Simulation summary

Q: What does r2SCAN give for AgZn2AlSe3S in Cm?
A: The density is 4.870 g/cm³, the average nearest-neighbor distance is 2.369 Å, the a-axis lattice constant is 8.139 Å, the b lattice parameter is 8.102 Å, the c lattice constant is 6.822 Å and the conventional-cell β is 125.9 °.

Q: What does r²SCAN+SOC give for Hf3TaO in Pm-3m?
A: The volume is 17 Å^3/atom.

Task: estimate the HSE06 result for Sc4As3S in Cmmm.
Answer: DOS within ~0.4 eV of EF 0.210 states/eV per atom

Task: estimate the HSE06 result for GaAlPSb in I2_12_12_1.
Answer: a-axis lattice constant 5.799 Å, b lattice parameter 5.800 Å, c lattice constant 11.66 Å, density 4.225 g/cm³ and average nearest-neighbor distance 2.471 Å